Calculated properties

[r2SCAN, against HSE06's band edges] Bi₂(SeO₃)₂(SeO₄) (space group C2/c), point defect Sn_{Bi}: defect's donor level, below the conduction-band bottom = 2.53 eV, defect's acceptor level, above the valence-band top = 2.46 eV, defect's deepest level, from the nearer band edge = 2.46 eV, peak of the defect's emission = 1.43 eV, defect's classical barrier to capture = 0.40 eV
[r2SCAN] Pt6Cu5In (space group P2/m): shear modulus = 62 GPa, Young's modulus = 170 GPa
[r2SCAN] Hf₂Ta₂C₃ (space group C2/m), (31-1) surface (remark: on (31−1), next to Hf and Ta): energy of H2's fragments side by side in r2SCAN = -0.95 eV
[HSE06] Ba₃Sr₄O₇ (space group Immm): calculated band gap = 3.83 eV
[r2SCAN] LaMnRuGe₂ (space group I-4m2): net magnetic moment = 0.56 μB/atom
[r2SCAN] KZn₄Sb₃O₁₂ (space group R3) (remark: without LO-TO splitting): highest zone-center phonon frequency = 716 cm-1
[r2SCAN] CuMg₂GaS₄ (space group Pmn2₁): density = 3.12 g/cm³, energy above competing phases = 35 meV/atom, cohesive energy = 3.91 eV/atom
[r2SCAN] fergusonite LaNbO₄ (space group C2/c): density = 5.86 g/cm³, energy above competing phases = -83 meV/atom, cohesive energy = 7.03 eV/atom; vs experiment: density 5.906 g/cm³ (monoclinic, powder, X-ray density, XRD unit cell)
[r2SCAN+rVV10] C₄H₄N₂S₂ (space group P2₁/c): net magnetic moment = 0.00 μB/atom
[r2SCAN+rVV10] K₃GdI₆ (space group C2): formation energy = -1.63 eV/atom
[HSE06] Ca2GaSe4 (space group P21/c): calculated least direct gap = 1.51 eV, calculated band gap with spin-orbit coupling = 1.46 eV
[r2SCAN] Li₂(BF₄)F (space group C2/c): volume = 13.0 Å³/atom